Calculations on Mg10Ag12CdPb (C2/m, No. 12) with HSE12s (remark: doubtful: it includes the strain energy of another functional's geometry) yield an energy of mixing from Mg5Ag6Pb and Mg5Ag6Cd in the Immm structure of 0.938 meV/atom.